Simulation summary

LiAg$_2$Al$_2$ [#129] was studied in PBEsol (remark: doubtful), where its electronic density of states near the Fermi level (within about 0.2 eV) equals 0.460 states/eV per atom.